Simulation summary

- C [Fd-3m], interstitial Cu, charge +1: PBEsol (partly with r2SCAN force constants) + T-matrix (remark: not checked against measurements; from a small supercell, whose images affect the defect strongly; rough, as a distortion around the defect is nearly unstable) frequency of resonant phonon scattering 1.8 THz
- 3C-silicon carbide, Ca substitutional on Si (CaSi), charge state +1, 3 unpaired electrons: PBEsol (partly with r2SCAN force constants) + T-matrix (remark: not checked against measurements; the defect's scattering is probably a little low; a weak resonance can come from the cell's size; leaves out scattering by the defect's spin or reorientation; from a small supercell, whose images affect the defect strongly) frequency of resonant phonon scattering 3.6 THz